HI adsorbed on Mo(321); optB88-vdW//rev-vdW-DF2 (remark: the same calculation in rev-vdW-DF2 missed its lab check on binding energies); free energy of adsorption with harmonic vibrational contributions at 200 °C and 10 Pa 0.13 eV; free energy of adsorption with harmonic vibrational contributions at 300 °C and 10 Pa 0.36 eV; free energy of adsorption with harmonic vibrational contributions at 400 °C and 10 Pa 0.58 eV
cyclo[C(C(CH2)(CH3))CHCHC(CH3)CHCH] adsorbed on Ru(10-15); optB88-vdW//rev-vdW-DF2 (remark: the same calculation in rev-vdW-DF2 missed its lab check on binding energies); free energy of adsorption with harmonic vibrational contributions at 200 °C and 10 Pa -2.32 eV; free energy of adsorption with harmonic vibrational contributions at 300 °C and 10 Pa -2.00 eV; free energy of adsorption with harmonic vibrational contributions at 400 °C and 10 Pa -1.68 eV
surface-bound (CH3)3CNH2 on (10-11)-oriented hexagonal MoSi2 with silicon termination; optB88-vdW//rev-vdW-DF2 (remark: the same calculation in rev-vdW-DF2 missed its lab check on binding energies); free energy of adsorption with harmonic vibrational contributions at 200 °C and 10 Pa 0.10 eV; free energy of adsorption with harmonic vibrational contributions at 300 °C and 10 Pa 0.37 eV; free energy of adsorption with harmonic vibrational contributions at 400 °C and 10 Pa 0.63 eV
SiHBr3 adsorbed on Si-terminated NbSi2(10-12); r2SCAN+rVV10//rev-vdW-DF2 (remark: the same calculation in rev-vdW-DF2 missed its lab check on binding energies; some starts fell apart, so it may be short-lived); free energy of adsorption with harmonic vibrational contributions at 200 °C and 10 Pa 0.80 eV; free energy of adsorption with harmonic vibrational contributions at 300 °C and 10 Pa 1.05 eV; free energy of adsorption with harmonic vibrational contributions at 400 °C and 10 Pa 1.30 eV
CH3CHNH adsorbate on Rh(111); optB88-vdW//rev-vdW-DF2 (remark: the same calculation in rev-vdW-DF2 missed its lab check on binding energies); free energy of adsorption with harmonic vibrational contributions at 200 °C and 10 Pa -0.22 eV; free energy of adsorption with harmonic vibrational contributions at 300 °C and 10 Pa 0.06 eV; free energy of adsorption with harmonic vibrational contributions at 400 °C and 10 Pa 0.33 eV
SiH3OCH(CH2N(CH3)2)(CH3) adsorbed on Ni/Si-terminated NiSi(111); rev-vdW-DF2 (remark: this method missed its lab check on binding energies; some starts fell apart, so it may be short-lived); free energy of adsorption with harmonic vibrational contributions at 200 °C and 10 Pa 0.27 eV; free energy of adsorption with harmonic vibrational contributions at 300 °C and 10 Pa 0.55 eV; free energy of adsorption with harmonic vibrational contributions at 400 °C and 10 Pa 0.83 eV
adsorbed cyclo-C(CH2CH3)CH2CH2CH2CH on the (211) surface of iridium; rev-vdW-DF2 (remark: this method missed its lab check on binding energies); free energy of adsorption with harmonic vibrational contributions at 200 °C and 10 Pa -1.01 eV; free energy of adsorption with harmonic vibrational contributions at 300 °C and 10 Pa -0.73 eV; free energy of adsorption with harmonic vibrational contributions at 400 °C and 10 Pa -0.44 eV
HI on the Co/Si-terminated (100) surface of CoSi; r2SCAN+rVV10//rev-vdW-DF2 (remark: the same calculation in rev-vdW-DF2 missed its lab check on binding energies; the slab's lower magnetic state isn't used); free energy of adsorption with harmonic vibrational contributions at 200 °C and 10 Pa 0.22 eV; free energy of adsorption with harmonic vibrational contributions at 300 °C and 10 Pa 0.44 eV; free energy of adsorption with harmonic vibrational contributions at 400 °C and 10 Pa 0.65 eV
O2 adsorbed on C54-TiSi2(111) with Si termination; r2SCAN+rVV10//rev-vdW-DF2 (remark: the same calculation in rev-vdW-DF2 missed its lab check on binding energies; some starts fell apart, so it may be short-lived); free energy of adsorption with harmonic vibrational contributions at 200 °C and 10 Pa -1.15 eV; free energy of adsorption with harmonic vibrational contributions at 300 °C and 10 Pa -0.91 eV; free energy of adsorption with harmonic vibrational contributions at 400 °C and 10 Pa -0.67 eV
TaBr3(ads) on Al3Ta(110) with Al termination; rev-vdW-DF2 (remark: this method missed its lab check on binding energies); free energy of adsorption with harmonic vibrational contributions at 200 °C and 10 Pa -2.74 eV; free energy of adsorption with harmonic vibrational contributions at 300 °C and 10 Pa -2.45 eV; free energy of adsorption with harmonic vibrational contributions at 400 °C and 10 Pa -2.16 eV